According to r²SCAN+rVV10, Ge2InSbTe5 [P3m1, #156] ([1-100] axis strained uniaxially by -0.8%) has a density of states within about 0.2 eV of the Fermi level of 0.277 states/eV per atom, an energy relative to the unstrained cell of 0.337 meV/atom and a uniaxial stress, positive in tension of -0.405 GPa.

At the PBE+D3(BJ) level, vanadium tin selenide (VSnSe4) [P-3m1, #164] ([11-20] axis strained uniaxially by -0.75%) shows a density of states within about 0.2 eV of the Fermi level of 0.422 states/eV per atom, a spin polarisation near the Fermi level of 68.71 %, a largest spin moment on one atom of 1.238 μB, an energy relative to the unstrained cell of 0.266 meV/atom and a uniaxial stress, positive in tension of -0.610 GPa.

According to LDA (VWN), intermetallic Fe3PtPd2 [P4/mmm, #123] has a density of states within about 0.2 eV of the Fermi level of 0.695 states/eV per atom, a spin polarisation near the Fermi level of -54.11 % and a largest spin moment on one atom of 2.909 μB.

According to PBE+D3(BJ), In2SbBi [P4mm, #99] has a density of states within about 0.2 eV of the Fermi level of 0.274 states/eV per atom and a mean Fermi velocity of 6.511 10⁵ m/s.

According to DFT (LDA), ordered Sn0.4Si0.6 [Imm2, #44] ((100) biaxial strain, ε = -1%) has a density of states within about 0.2 eV of the Fermi level of 0.041 states/eV per atom, an energy relative to the unstrained cell of 2.187 meV/atom and a mean in-plane stress, positive in tension of -1.479 GPa.

At the DFT-PBEsol level, intermetallic TaTiRu2 [P4/mmm, #123] ((100) biaxial strain, ε = +1.5%) shows a density of states within about 0.2 eV of the Fermi level of 0.807 states/eV per atom, an energy relative to the unstrained cell of 7.484 meV/atom and a mean in-plane stress, positive in tension of 5.710 GPa.

At the DFT-PBE level, CoNiCu2 [Imm2] (+3% uniaxial strain along [001], other dimensions held) shows a density of states within about 0.2 eV of the Fermi level of 1.008 states/eV per atom, a mean Fermi velocity of 2.589 10⁵ m/s, a spin polarisation near the Fermi level of -64.58 % and a largest spin moment on one atom of 1.623 μB.

At the DFT (LDA) level, intermetallic Ni3Cu3Sn2 [Pmm2, #25] (+4.5% [010]/[001] shear strain) shows a density of states within about 0.2 eV of the Fermi level of 0.540 states/eV per atom.

At the DFT-PBEsol level, intermetallic CuIn [R-3m, #166] shows a density of states within about 0.2 eV of the Fermi level of 0.399 states/eV per atom and an energy relative to the P3m1 structure of -41.84 meV/atom.

According to DFT-PBEsol, titanium tantalum niobium nitride (TiTaNbN3) [P3m1, #156] (pressurized to 20 GPa) has a density of states within about 0.2 eV of the Fermi level of 0.382 states/eV per atom.

At the DFT (LDA) level, a nanosheet of MoSeTe (remark: doubtful) shows a density of states within about 0.2 eV of the Fermi level of 0.214 states/eV per atom.

According to DFT-PBEsol, SrCa6Cd [P4/mmm] (+1.6% biaxial strain in the (001) plane) has a density of states within about 0.2 eV of the Fermi level of 1.006 states/eV per atom, an energy relative to the unstrained cell of 0.672 meV/atom and a mean in-plane stress, positive in tension of 0.233 GPa.

At the DFT-PBE level, iridium nickel germanide (IrNiGe) [Amm2, #38] shows a density of states within about 0.2 eV of the Fermi level of 0.693 states/eV per atom.

According to LAK, L11 PtCu [R-3m] has a density of states within about 0.2 eV of the Fermi level of 0.394 states/eV per atom and a mean Fermi velocity of 8.012 10⁵ m/s.

According to DFT (r2SCAN), Sb [Pm-3m] (at 1 GPa) has a density of states within about 0.2 eV of the Fermi level of 0.449 states/eV per atom and a mean Fermi velocity of 16.71 10⁵ m/s.

At the WC level, intermetallic NiCu3 [Pmm2, #25] shows a density of states within about 0.2 eV of the Fermi level of 0.546 states/eV per atom.